{"formula": "amorphous HfO2 with 6.7 OH per nm²", "case": "C atom (in a molecule with no bond to the surface; bonded to H, 2 C and Ru; one of 8 alike) of intact adsorbed Ru(EtCp)2, coverage 0.84 per nm²", "xc": "r²SCAN on r²SCAN+rVV10 geometries", "remark": "one small patch, and a learned potential made the glass", "ground-state Bader charge of C [e]": -0.15, "Bader atomic charge q(C) in the core-hole final state, hole charge counted [e]": -1.22, "Bader electron gain ΔN of the adsorbate in response to core ionization (overestimates the transferred charge)": 0.07, "full span of initial-state C 1s XPS shifts within the set of like atoms (highest − lowest) [eV]": 0.17}